Calculated properties

1T-TiSe2 (P-3m1, no. 164)
functional: r2SCAN+rVV10
magnetic moment: 0.00 Bohr magnetons per atom

Cr1 Fe1 Li2 O4 (R-3m, no. 166)
functional: r2SCAN+U
magnetic moment: 0.00 Bohr magnetons per atom

Al1 Ir2 Li5 Si2 (R-3m, no. 166)
functional: r2SCAN
magnetic moment: 0.00 Bohr magnetons per atom

Ag1 As2 Li5 (I-42d, no. 122)
functional: HSE06
magnetic moment: 0.00 Bohr magnetons per atom

Nb1 V2 (Fd-3m, no. 227)
functional: r2SCAN
magnetic moment: 0.00 Bohr magnetons per atom

Bi1 Pd1 Sb1 (P2_13, no. 198)
functional: r2SCAN
magnetic moment: 0.00 Bohr magnetons per atom

Br3 Li6 N1 (Fm-3m, no. 225)
functional: r2SCAN+rVV10
magnetic moment: 0.00 Bohr magnetons per atom

alpha-Ca(BH4)2 (Fddd, no. 70)
functional: r2SCAN
magnetic moment: 0.00 Bohr magnetons per atom

Sr6Si2NH (R-3)
functional: r2SCAN
magnetic moment: 0.00 Bohr magnetons per atom

In2 Li1 Ru1 (Fm-3m, no. 225)
functional: PBE
magnetic moment: 0.00 Bohr magnetons per atom

Al1 Ca2 Pt2 (C2/c, no. 15)
functional: r2SCAN
magnetic moment: 0.00 Bohr magnetons per atom

NaAuSb (F-43m)
functional: r2SCAN
magnetic moment: 0.00 Bohr magnetons per atom

O5 Pb2 Te1 (C2/c, no. 15)
functional: r2SCAN+rVV10
magnetic moment: 0.00 Bohr magnetons per atom

Cr1 P2 (C2/m, no. 12)
functional: r2SCAN+rVV10
magnetic moment: 0.00 Bohr magnetons per atom

BiCuO2 (R-3m)
functional: HSE06
magnetic moment: 0.00 Bohr magnetons per atom

Au2 Pd1 Ti1 (Pmmn, no. 59)
functional: r2SCAN
remark: the magnetic order is undecided
magnetic moment: 0.00 Bohr magnetons per atom

Be6 F30 Ge1 K8 Li6 (P3, no. 143)
functional: r2SCAN+rVV10
magnetic moment: 0.00 Bohr magnetons per atom

Sr2BiTaO6 (Cmc21)
functional: r2SCAN
magnetic moment: 0.00 Bohr magnetons per atom

Au1 Ga1 Ge1 Se4 (I-4, no. 82)
functional: r2SCAN+rVV10
magnetic moment: 0.00 Bohr magnetons per atom

CuTaTe5 (I-4)
functional: r2SCAN+rVV10
magnetic moment: 0.00 Bohr magnetons per atom

SrAg2 (P6/mmm)
functional: r2SCAN
magnetic moment: 0.00 Bohr magnetons per atom

As1 Sb1 Zr1 (P4/nmm, no. 129)
functional: r2SCAN
magnetic moment: 0.00 Bohr magnetons per atom

Br1 I1 Sn1 (Imma, no. 74)
functional: r2SCAN+rVV10
magnetic moment: 0.00 Bohr magnetons per atom

Br3 Cl6 Ga1 (R-3, no. 148)
functional: r2SCAN+rVV10
magnetic moment: 0.00 Bohr magnetons per atom

Au2 Li1 Zn1 (Fm-3m, no. 225)
functional: r2SCAN
magnetic moment: 0.00 Bohr magnetons per atom

Hg1 S3 Zn2 (Imm2, no. 44)
functional: r2SCAN+rVV10
magnetic moment: 0.00 Bohr magnetons per atom

LiCuP (P4/nmm)
functional: r2SCAN
magnetic moment: 0.00 Bohr magnetons per atom

Co1 Mo1 P1 (P4/nmm, no. 129)
functional: PBEsol
magnetic moment: 0.00 Bohr magnetons per atom

B1 Be1 La1 (P-6m2, no. 187)
functional: r2SCAN
magnetic moment: 0.05 Bohr magnetons per atom

CaSiF6 (R-3)
functional: r2SCAN+rVV10
magnetic moment: 0.00 Bohr magnetons per atom

K3TlF4 (Pm-3m)
functional: LDA
magnetic moment: 0.00 Bohr magnetons per atom

Al3 Li1 Ti2 (Cmmm, no. 65)
functional: PBEsol
magnetic moment: 0.00 Bohr magnetons per atom